YSbO4 (space group I4_1/a, No. 88) by r2SCAN -> average Bader charge of Y 2.32 e, average Bader charge of Sb 2.95 e, average Bader charge of O -1.32 e
Ta2FeNi9 (space group P4/mmm) by r2SCAN -> elastic constant C11 317 GPa, elastic constant C12 189 GPa, elastic constant C13 187 GPa, elastic constant C33 302 GPa, elastic constant C44 111 GPa, elastic constant C66 106 GPa
In5Ni2Zr (space group I4/mmm, No. 139) by r2SCAN -> number of 5p electrons per indium atom in filled states 2.2, indium 5p band centre (filled states only, Fermi level at zero) -3.80 eV
Cu8Ge2As (space group Immm) by r2SCAN -> mean Bader atomic volume of copper 12.1 Å³, mean Bader atomic volume of germanium 15.4 Å³, mean Bader atomic volume of arsenic 17.3 Å³